compound & space group & system & theory & work function [eV] \\
\hline
Ta2N (tantalum heminitride) & No. 162 & (10-10) face & r²SCAN+rVV10 & 3.5 \\
L10 CrPt & P4/mmm & (001) surface & DFT (r2SCAN) & 4.5 \\
Lu2Co2Al & No. 71 & (001) face & DFT (r2SCAN) & 2.5 \\
NdPdSb & No. 194 & (10-12) face & DFT (r2SCAN) & 3.5 \\
ScTi4N6 & No. 12 & (131) face & DFT (r2SCAN) & 3.5 \\
LaPdSb & P63/mmc & (10-12) surface & DFT (r2SCAN) & 3.2 \\
La3Sn4 & No. 63 & (010) face & DFT (r2SCAN) & 3.2 \\
Rh3Te2 & No. 63 & (110) face & r²SCAN+rVV10 & 4.7 \\